At the r2SCAN level, orthorhombic BaPb<sub>2</sub>O<sub>3</sub> (Immm) shows a formation energy of -1.6 eV per atom.